G0W0@r2SCAN gives magnesium hexafluorostannate (MgSnF₆) (R3̄) a calculated direct–fundamental quasiparticle gap difference (G₀W₀, electron–hole interaction neglected) of 0.00 eV. vdW-DF3-opt2 gives lutetium iridium sulfide (LuIrS) (F4̄3m) a volume per atom of 19 A^3/atom. r2SCAN+U predicts that VP₂SO₄ (P4/n) has a calculated electronic band gap of 1.1 eV. DFT-r2SCAN gives Ti4Fe3Co9 (Pm-3m) a volume per atom of 12 A^3/atom. r2SCAN+rVV10 gives zinc zirconium telluride (ZnZrTe) (P3̄m1) a magnetic moment per atom of 0.0 μ_B/atom. r2SCAN+U gives V₂O₄H (P2₁/m) a highest magnetic moment on any atom of 1.44 μB, a saturation magnetisation μ_0M_s of 0.55 T and an energy advantage of parallel spin alignment over the best alternative arrangement of 6 meV per magnetic atom. r2SCAN+rVV10 gives rubidium calcium arsenide (RbCaAs) (F4̄3m) a magnetic moment per atom of 0.0 μ_B/atom. DFT-r2SCAN gives tantalum osmium carbide (TaOs₃C) (Pm3̄m) a density ρ of 19.00 g/cc, an energy above the convex hull of competing phases of 455 meV per atom, a cohesion energy of 7.81 eV per atom and a density of states at the Fermi energy of 0.53 per eV per atom. DFT-PBE gives thallium thulium telluride (TlTmTe₂) (R3̄m) a ΔEf of -1.0 eV per atom. r2SCAN+U predicts that strontium iron oxide (Sr₂Fe₂O₅) (Fmmm) has a magnetic moment per atom of 0.0 μ_B/atom. r2SCAN+U gives LiFeAsO₄Cl (P2₁/m) a highest magnetic moment on any atom of 3.87 μB, a saturation magnetisation μ_0M_s of 0.00 T and an energy advantage of parallel spin alignment over the best alternative arrangement of -71 meV per magnetic atom. DFT-PBE predicts that the Ru-Ir-Zn compound RuIr₂Zn (Cmcm) has a shear modulus of elasticity of 64 GPa and a Young's modulus of elasticity of 177 GPa.